Calculations on the point defect Mg_i in hexagonal gallium nitride (in the q = +2 charge state) with r2SCAN meta-GGA yield a Mg–Ga distance (4th to 6th nearest Ga atoms) of 2.59 Å and a radial spring constant between magnesium and the 4th to 6th closest gallium atoms of 4.9 eV/Å².